Calculated properties

| formula | case | theory | remark | smallest of the three pseudocubic lattice parameters [Å] | pseudocubic lattice parameter bpc, with apc ≤ bpc ≤ cpc [Å] | maximum pseudocubic lattice parameter [Å] |
|---|---|---|---|---|---|---|
| centrosymmetric orthorhombic (Pbcn) Hf₀.₅Zr₀.₅O₂ with Si dopants on 3.12% of the metal sites | stress-free, one quasi-random Zr16Hf15SiO64 cell | r2SCAN+rVV10 | not checked against measurements | 4.942 | 5.169 | 5.636 |
| tetragonal (P42/nmc) ZrO2 with Sr on 3.12% of the cation sites and Mo on 3.12% of the cation sites | stress-free, one quasi-random Zr30SrMoO64 cell | DFT (LDA) | not checked against measurements | 5.045 | 5.062 | 5.117 |
| Sc-substituted m-phase HfO₂ (P21/c) with a Sc cation fraction of 6.25% and a compensating O-vacancy fraction of 1.56% | stress-free, one quasi-random Hf30Sc2O63 cell | r2SCAN+rVV10 | not checked against measurements | 5.099 | 5.174 | 5.264 |
| Y-substituted m-phase Hf₀.₅Zr₀.₅O₂ (P21/c) with an Y cation fraction of 6.25% and a compensating O-vacancy fraction of 1.56% | clamped to the polar phase's (001) plane at 0% biaxial strain, in its own lowest orientation, one quasi-random Hf15Zr15Y2O63 cell | DFT-PBEsol | not checked against measurements | 5.050 | 5.253 | 5.304 |
| tetragonal P42/nmc ZrO₂ with Lu and Nb substituting 3.12% and 3.12% of the cations, respectively | stress-free, one quasi-random Zr30LuNbO64 cell | DFT (LDA) | not checked against measurements | 5.032 | 5.037 | 5.110 |
| antipolar orthorhombic (Pbca) Hf0.5Zr0.5O2 with Si on 6.25% of the cation sites | clamped to the polar phase's (111) plane at +2% biaxial strain, in its own lowest orientation, one quasi-random Hf15Zr15Si2O64 cell | DFT-PBEsol | not checked against measurements | 5.057 | 5.088 | 5.251 |
| vacancy-compensated Ca-doped Hf₀.₅Zr₀.₅O₂ in the antipolar Pbca structure, 6.25% Ca on cation sites, 3.12% V_O on O sites | stress-free, one quasi-random Hf15Zr15Ca2O62 cell | DFT (LDA) | not checked against measurements | 4.967 | 5.054 | 5.209 |
| monoclinic (P21/c) ZrO2 with Ce on 9.38% of the cation sites | stress-free, one quasi-random Zr29Ce3O64 cell | DFT (LDA) | - | 5.132 | 5.208 | 5.276 |
| tetragonal (P42/nmc) ZrO2 with Zn on 3.12% of the cation sites and compensating vacancies on 1.56% of the O sites | clamped to the polar phase's (111) plane at 0% biaxial strain, in its own lowest orientation, one quasi-random Zr31ZnO63 cell | DFT-PBEsol | not checked against measurements | 5.073 | 5.074 | 5.183 |
| monoclinic polymorph of HfO₂ (space group P21/c) | clamped to the polar phase's (001) plane at +3% biaxial strain, in its own lowest orientation | DFT (r2SCAN) | not checked against measurements | 5.089 | 5.181 | 5.404 |
| gadolinium and tantalum co-doped Hf₀.₅Zr₀.₅O₂, monoclinic P21/c polymorph, 6.25% and 6.25% of cation sites respectively | stress-free, one quasi-random Hf14Zr14Gd2Ta2O64 cell | DFT (r2SCAN) | not checked against measurements | 5.149 | 5.216 | 5.326 |
| m-phase Hf₀.₅Zr₀.₅O₂ (P21/c) with a germanium content of 6.25% of all cations | clamped to the polar phase's (001) plane at +1% biaxial strain, in its own lowest orientation, one quasi-random Hf15Zr15Ge2O64 cell | DFT (r2SCAN) | not checked against measurements | 5.079 | 5.145 | 5.355 |